Simulation summary

formula  space group  system  theory  result
YFeB  P4/nmm  at 8 GPa  DFT-PBEsol  electronic DOS in a window of about ±0.2 eV centered on the Fermi energy 0.979 states/eV per atom; spin polarization P close to the Fermi level -6.72 %; maximum atom-resolved spin moment 0.371 μB; spin-orbit-induced magnetic anisotropy energy (positive for an easy axis) 0.002 meV atom⁻¹; MAE per unit volume (positive for easy-axis anisotropy) 0.020 MJ/m³; M_orb for the most magnetic atomic species 0.011 μB
hexagonal Ca2AgAuAs2  P-6m2  -  SCAN  electronic DOS in a window of about ±0.2 eV centered on the Fermi energy 0.033 states/eV per atom
hexagonal Ta4AuHgC2  P-6m2  same cell size and shape as Hf4AuHgC2  MS-B86bl  electronic DOS in a window of about ±0.2 eV centered on the Fermi energy 0.399 states/eV per atom
hexagonal Sc3CoSn3Ge2  P-62m  -  DFT (LDA)  electronic DOS in a window of about ±0.2 eV centered on the Fermi energy 0.872 states/eV per atom